F/a-HfO2 at 6.7 F atoms nm⁻², Hf atom (bonded to 4 Cl, and to 2 F of the surface) of intact adsorbed HfCl4, surface coverage 0.84 nm⁻²
functional: HSE06 ΔSCF on r²SCAN+rVV10 geometries
remark: its lab check passed, but had no case like this; one small patch, and a learned potential made the glass; the surface is metastable, as it has a lower form; its calibration, in a metal, may not carry over; a bond of the surface opens; less sure for a transition metal in a compound
core-level Hf 4f7/2 binding energy (from the vacuum level of the adsorbate-free surface, calibrated to one measured line): 22.93 eV